Calculated properties

We ran RPBE on r2SCAN geometries on Mn migration by the interstitial mechanism in TaSi2 (P6222) and found that its Mn magnetic moment at the saddle point is 0.92 μB.